Crystal  Space group  System  Method  Remark  Result
InGa4Al3N8  Cm, #8  -  DFT (LDA)  -  computed maximum bandgap in the neighbourhood of the Fermi energy 1.913 eV; computed ε(lowest unoccupied) − ε(highest occupied) 1.913 eV
ordered Ta0.4Nb0.6Ru  P2/m, #10  Ti substituting for Ta (Ti(Ta)), substituted fraction x = 1/6  hybrid DFT (HSE06)  -  mean density of states in a window of roughly ±0.4 eV centred on E_F 0.432 states/eV per atom
Ta4NbMo5  P4/mmm  (110) surface, 4.5 Å film  r²SCAN+D3(BJ)-ATM+SOC  -  work function 4.56 eV
MgCdZn4S6  R3m, #160  In substituting for Cd (In(Cd)), substituted fraction x = 1/4  EV93  doubtful: the moment doesn't fit the electron count, so bands are partly filled on this k-mesh  computed maximum bandgap in the neighbourhood of the Fermi energy 1.925 eV; computed ε(lowest unoccupied) − ε(highest occupied) 0.000 eV
Sr2Pt4Zn3Ga  P-4m2, #115  neutral Ga-on-Zn antisite (Ga(Zn)) (4-fold site), cell size N_atoms = 30  hybrid DFT (HSE06)  -  mean density of states in a window of roughly ±0.4 eV centred on E_F 0.286 states/eV per atom
Sr3PtPd8  C2/m  neutral Pt-on-Pd antisite (6-fold site), 36-atom cell  DFT (r2SCAN)  -  average displacement of first-nearest-neighbor atoms away from the defect site -0.019 Å; largest displacement of a host atom 0.055 Å
GaAlTeSe  P3m1, #156  neutral Li interstitial defect (Li(i)), pure-element reservoirs, 48-atom supercell  HSE06+D3(BJ)  doubtful: it includes the strain energy of another functional's geometry  formation enthalpy -0.16 eV
BaMg6Sn2  P4/mmm, #123  Li substituting for Mg (Li(Mg)) (14-fold site), substituted fraction x = 1/24  DFT (r2SCAN)  -  mean density of states in a window of roughly ±0.4 eV centred on E_F 0.294 states/eV per atom
IrPtSn4  P4/mmm, #123  (1 0 1) facet, film thickness 11.1 Å  BLYP  -  mean density of states in a window of roughly ±0.2 eV centred on E_F 0.305 states/eV per atom
SrSm2Al2O7  I4/mmm, #139  N substituting for O (N(O)) (site 3 of 3), 14.3% N doping  DFT (PBEsol)  -  lattice parameter a 3.725 Å; lattice constant c 19.80 Å; ⟨d_NN⟩ (dopant site, 2-fold coordination) 1.891 Å; change in cell volume per atom 1.325 %
Ag4BiSb  F-43m  neutral Ag vacancy, 24-atom cell, from the pure elements  DFT (LDA)  doubtful: it includes the strain energy of another functional's geometry  formation enthalpy 1.16 eV
MnP-type WP  Pnma  (110) surface, 5.6 Å film  DFT (r2SCAN)  -  mean density of states in a window of roughly ±0.2 eV centred on E_F 0.508 states/eV per atom
Pt4S5Te3  Pm  neutral S interstitial, 24-atom cell, from the pure elements  rev-vdW-DF2  doubtful: it includes the strain energy of another functional's geometry  formation enthalpy 1.20 eV
In5AlP4Sb2  P3m1, #156  neutral Al-on-Sb antisite (Al(Sb)) (site 2 of 2), pure-element reservoirs, 36-atom supercell  DFT (r2SCAN)  doubtful  formation enthalpy 1.17 eV
Ca3Pd2Ga3Ge  P-62m, #189  (10-10) facet, film thickness 18.8 Å  hybrid DFT (HSE06)  -  work function 2.79 eV
L12 Ni3Fe  Pm-3m  Re substituting for Ni, 1 in 24  optB88-vdW  -  mean density of states in a window of roughly ±0.4 eV centred on E_F 0.949 states/eV per atom; spin polarisation near the Fermi level -50.79 %; largest local magnetic moment (spin contribution) 2.783 Bohr magnetons
Tl4ZrTe4  C2/m, #12  (1 1 0) facet, film thickness 8.1 Å  DFT (LDA)  -  electron affinity (EA) 3.81 eV
ordered MoS1.2Se0.8  Cm, #8  free-standing 2D crystal, 2-layer-thick film  HISS  -  computed energy gap 1.73 eV
CoNi2Se4  C2/m  (010) surface, 9.0 Å film  hybrid DFT (HSE06)  -  computed energy gap 0.00 eV
Zr4PtAg  P4/mmm, #123  neutral Ag-on-Zr antisite (Ag(Zr)) (14-fold site), pure-element reservoirs, 24-atom supercell  DFT (PBEsol)  -  formation enthalpy 0.87 eV
Sr2Ag4BiSb3  P-4m2, #115  Ge substituting for Sb (Ge(Sb)) (4-fold site), substituted fraction x = 1/12  hybrid DFT (HSE06)  -  mean density of states in a window of roughly ±0.4 eV centred on E_F 0.205 states/eV per atom
Na3Ca3InP4  P63mc, #186  Li substituting for Na (Li(Na)), substituted fraction x = 1/12  DFT (r2SCAN)  -  substitution energy -0.13 eV
Ni5Ge2  Cccm, #66  neutral Ge monovacancy (V(Ge)), cell size N_atoms = 28  DFT (LDA)  -  mean density of states in a window of roughly ±0.4 eV centred on E_F 0.848 states/eV per atom
indium germanate (In2Ge2O7)  Fd-3m, #227  Li substituting for Ge (Li(Ge)), substituted fraction x = 1/8  hybrid DFT (HSE06)  -  substitution energy 7.73 eV